Formula	Space group	Method	Remark	Energy relative to the P41212 structure [meV/atom]
SiO2	I41/amd	r2SCAN+D3(BJ)	doubtful: it includes the strain energy of another functional's geometry	163.2